DFT results

Crystal	System	Functional	Remark	χ (bulk CBM, two-surface average) [eV]
isolated HfO2(100) slab of 3 cation layers cleaved from the bulk polar orthorhombic Pmn21 phase	indices based on a 3.4 × 5.1 × 3.8 Å unit cell, bare surfaces	HSE06 on r2SCAN+rVV10 geometries	not checked against measurements; it may have no barrier to the lower form; only metastable; the k-mesh can miss a band edge	1.24